First-principles data

We ran r2SCAN meta-GGA on Ti₂HfMoSi₄ (Pmm2, No. 25) and found that its electronic DOS in a window of about ±0.2 eV centered on the Fermi energy is 0.566 states/eV per atom. When ordered Zr₀.₂₅Ti₀.₇₅Si (Pm, No. 6) (ε_biax = +2.4% in the (100) plane, all other strains zero) is calculated with DFT (PBE), the electronic DOS in a window of about ±0.2 eV centered on the Fermi energy is 0.329 states/eV per atom, the strain energy is 18.21 meV/atom and the ⟨σ_∥⟩ (tension positive) is 7.325 GPa. We ran DFT (PBEsol) on an ultrathin sheet of SnZrS₂Te₂ (biaxial in-plane strain ε = +0.75%) and found that its electronic DOS in a window of about ±0.2 eV centered on the Fermi energy is 0.291 states/eV per atom. We ran DFT (PBE) on AlBSb₂ (R3m, No. 160) (remark: doubtful) and found that its electronic DOS in a window of about ±0.2 eV centered on the Fermi energy is 0.048 states/eV per atom. When ZrTiNbN₃ (Imm2, No. 44) (uniaxial strain ε = -0.75% along [100]) is calculated with r2SCAN meta-GGA, the electronic DOS in a window of about ±0.2 eV centered on the Fermi energy is 0.389 states/eV per atom. When SnBi₂S₆ (R3, No. 146) ((0001)-plane biaxial strain: -1%) is calculated with DFT-LDA, the electronic DOS in a window of about ±0.2 eV centered on the Fermi energy is 0.473 states/eV per atom. We ran rSCAN on CuZnS₂ (Pmc2₁, No. 26) and found that its electronic DOS in a window of about ±0.2 eV centered on the Fermi energy is 0.665 states/eV per atom. When lanthanum ferrite (R3̄c, No. 167) is calculated with DFT (PBEsol), the electronic DOS in a window of about ±0.2 eV centered on the Fermi energy is 0.543 states/eV per atom, the spin polarization P close to the Fermi level is -63.31 % and the max. atomic spin moment m_s is 2.595 μ_B. In experiments on LaFeO3 (Pnma), the ordered moment is 4.6 μB (for Fe). We ran rev-vdW-DF2 on HfTa₂C₃ (P3̄m1, No. 164) and found that its electronic DOS in a window of about ±0.2 eV centered on the Fermi energy is 0.267 states/eV per atom. We ran DFT (PBEsol) on rutile ruthenium dioxide (pressurized to 3 GPa) and found that its electronic DOS in a window of about ±0.2 eV centered on the Fermi energy is 0.551 states/eV per atom. When CaCdZn (Ima2, No. 46) is calculated with r²SCAN+D3(BJ), the electronic DOS in a window of about ±0.2 eV centered on the Fermi energy is 0.508 states/eV per atom. We ran LAK on SrPd₂AsGe (I4mm, No. 107) and found that its electronic DOS in a window of about ±0.2 eV centered on the Fermi energy is 0.435 states/eV per atom.